Calculated properties

* Ge(100)-(2×1), with one Cl on each dimer atom, etch step (*Ge)2(*GeCl)GeCl + Cl(g) → (*Ge)2GeCl2 + *GeCl• (Cl• breaking the Ge-Ge dimer bond), 1.28 nm² cell: r2SCAN+rVV10 length of the newly formed Ge-Cl bond in the product 2.19 Å
* Cl-terminated Si₀.₅Ge₀.₅(100)-(2×1) with one Cl per dimer atom, etch step (*Ge)(*Si)(*SiCl)GeCl + HCl(g) → (*Ge)(*SiCl)GeCl2 + *SiH (HCl breaking the Ge-Si back bond), at the Ge that starts bonded to Cl at 2.16, Si at 2.41, Si at 2.47 and Ge at 2.44 Å, whose 2.41 Å bond breaks, 1.22 nm² cell: r2SCAN+rVV10 (remark: one random arrangement of the alloy; other bonds change too; the product probably lies well above its usual form) length of the newly formed Ge–Cl bond in the product 2.18 Å, length of the newly formed Si–H bond in the product 1.51 Å